At the r2SCAN+rVV10 level, NaNbN2 (R-3m, #166) shows a theoretical direct band gap of 1.60 eV. According to r2SCAN meta-GGA, SrHgSiS4 (Ama2) has a net spin moment of 0.00 μB per atom. According to r2SCAN+rVV10, Hg2Sn3S8 (C2/m) has a static dielectric constant of 15.9. According to r2SCAN+rVV10, AsTeI (R3m) has a mass density of 5.66 g/cm³, a formation energy with respect to competing phases of -28 meV per atom and an atomization energy per atom of 2.46 eV atom⁻¹. At the DFT (PBEsol) level, ScCdP8 (P-1, #2) shows a net spin moment of 0.00 μB per atom. According to r2SCAN+rVV10, CsAgO (Cmcm, #63) has a mass density of 4.92 g/cm³ and an atomization energy per atom of 3.10 eV atom⁻¹. As measured, CsAgO (KAgO type, I-4) has a density of 5.1 g/cm³ (directly measured density). According to r2SCAN+rVV10, KMo3O9 (C2/m, #12) has a ratio of the highest to the intermediate plasma energy ħω_p of 4.4. At the r2SCAN with independent particles and HSE06's gap, at long wavelengths level, NaSrHfSbO6 (F-43m, #216) shows a Δn(ω→0) in the IPA of 0.000 and an independent-particle refractive index in the long-wavelength limit of 1.87. At the DFT (PBEsol) level, LiHf2TiN4 (I-4m2, #119) shows an αK_T (PBEsol, 300 K) of 6.34 MPa/K. At the r2SCAN, on the structure from HSE06 level, Mg15H22F8 (C2/m, #12) shows an ion-clamped dielectric constant from the r2SCAN meta-GGA of 2.19. At the r2SCAN meta-GGA level, La3HoO4Te2 (Amm2, #38) (temperature: 300) shows a c-axis κ_lat at 300 K from first-principles Boltzmann transport (r²SCAN) of 1.86 W/(m K). At the DFT (PBEsol) level, Pd3CdPbS2 (R-3m, #166) shows a resistivity of a square wire of width 8 nm at 300 K of 75.1 μΩ·cm.